{"formula": "reaction Al(dmap)Cl2* → AlCl2* + dmap* on Al-terminated θ-CuAl2(001)", "case": "dmap: 1-dimethylamino-2-propoxide", "xc": "optB88-vdW//rev-vdW-DF2", "remark": "this method puts whole depositions too far uphill", "reaction energy relative to isolated adsorbed species, without coadsorbate interactions [eV]": 0.26}
{"formula": "bare Si(001)-2×1 surface with one P atom occupying the closest equivalent top-layer position that has no bond to the site", "case": "reaction PH3(g) → PH2* + H* (dissociative adsorption) at the two atoms of one dimer (bare Si and bare Si), periodic surface cell, 2.36 nm²", "xc": "r2SCAN+rVV10", "remark": "not checked against measurements", "product energy referenced to the separated reactants [eV]": -2.43}
{"formula": "α-cristobalite SiO2(101) with 4.9 single silanols per nm²", "case": "reaction Hf-O-H* + TiCl4 → Hf-O-TiCl3* + HCl (next cycle's ligand exchange; following O-H* + HfCl4 → O-HfCl3* + HCl and then O-HfCl3* + H2O → O-HfCl2(OH)* + HCl and then O-HfCl2(OH)* + H2O → O-HfCl(OH)2* + HCl and then O-HfCl(OH)2* + H2O → O-Hf(OH)3* + HCl; the grafted Hf is bonded to one O and one OH of the surface), 1.63 nm² cell", "xc": "HSE06-D3(BJ)//r2SCAN+rVV10", "remark": "not checked against measurements; other bonds change too", "E_rxn (separated products vs. separated reactants) [eV]": -0.27, "reaction energy from separated reactants to adsorbed products, before desorption [eV]": -0.53, "desorption energy of the gaseous product [eV]": 0.26}
{"formula": "SiH2Cl* dissociation to SiH2* + Cl* at the (211) surface of rhodium", "xc": "r2SCAN+rVV10//rev-vdW-DF2", "remark": "not checked against measurements; a bond is so stretched that an adsorbate may be little more than its pieces; the slab's lower magnetic state isn't used", "reaction energy relative to isolated adsorbed species, without coadsorbate interactions [eV]": -0.72}
{"formula": "dissociation of adsorbed cyclo[CH2CH2CH2CH2CH2] into cyclo[CH2CH2CH2CH2CH]* and H* on Co(0001)", "xc": "RPBE//rev-vdW-DF2", "remark": "not checked against measurements", "reaction energy relative to isolated adsorbed species, without coadsorbate interactions [eV]": 0.64}
{"formula": "pristine Pt(111)", "case": "reaction RuCpEt(CO)2 → Ru(C5H5)Et(CO)* + CO* (RuCpEt(CO)2 = dicarbonyl(cyclopentadienyl)(ethyl)ruthenium), simulation cell cross-section 1.07 nm²", "xc": "optB88-vdW//r2SCAN+rVV10", "remark": "not checked against measurements; its electronic state is in doubt", "energy of the adsorbed products relative to the separated reactants, with surface annealing [eV]": -2.59}
{"formula": "decomposition of surface-bound SiClCH3 to CH3* and SiCl* on Ru/Si-terminated CsCl-type RuSi (110)", "xc": "optB88-vdW//rev-vdW-DF2", "remark": "not checked against measurements", "reaction energy relative to isolated adsorbed species, without coadsorbate interactions [eV]": 0.80}
{"formula": "amorphous Ta2O5 with 4.7 OH per 100 Å² of surface", "case": "reaction O-H* + Hf(NMe2)4 → O-Hf(NMe2)3* + HNMe2 (Hf(NMe2)4 = tetrakis(dimethylamido)hafnium) at a full inhibitor layer of trimethoxy(propyl)silane (bound by Si(nPr)(OMe)3 + H* → SiC5H13O2* + CH4O; 1.6 per nm²), less one molecule per cell,, simulation cell cross-section 1.27 nm²", "xc": "HSE06-D3(BJ)//r2SCAN+rVV10", "remark": "not checked against measurements; one patch of a glass that a learned potential made; the slab has a lower form", "ΔE_rxn (separated reactants → adsorbed products) [eV]": -2.81, "reaction energy including product desorption, relative to the separated reactants [eV]": -1.92}
{"formula": "bare TiN(100)", "case": "reaction Mo(cht)(CO)3 → Mo(cht)(CO)2* + CO* (Mo(cht)(CO)3 = tricarbonyl(cycloheptatriene)molybdenum), 1.16 nm² cell", "xc": "rev-vdW-DF2//r2SCAN+rVV10", "remark": "not checked against measurements", "energy of the adsorbed products relative to the separated reactants, with surface annealing [eV]": -2.12}
{"formula": "reaction SiHCl* → SiCl* + H* on Si-terminated ZrSi2(021) (axes c < a < b)", "xc": "rev-vdW-DF2", "remark": "not checked against measurements", "reaction energy relative to isolated adsorbed species, without coadsorbate interactions [eV]": -0.63}
{"formula": "clean (10-10) surface of GaN", "case": "reaction Hf(NMe2)4 → Hf(NMe2)3* + NMe2* (dissociative adsorption), periodic surface cell, 0.99 nm²", "xc": "RPBE//r2SCAN+rVV10", "remark": "not checked against measurements; other bonds change too", "product energy referenced to the separated reactants [eV]": -0.78}
{"formula": "otherwise hydrogen-covered GaN (0001) face with a single In atom incorporated at the closest equivalent outermost-layer site not directly bonded to the reaction center", "case": "reaction NH2* + H* → NH3(g) (recombinative desorption) at two neighbouring top atoms (Ga-NH2 and Ga-H), θ(H) = 3/4, in-plane cell area 1.05 nm²", "xc": "rev-vdW-DF2//r2SCAN+rVV10", "remark": "not checked against measurements", "reaction energy to the separated products [eV]": 2.34, "reaction energy to the adsorbed products, before desorption [eV]": 0.70, "desorption energy of the gaseous product [eV]": 1.64}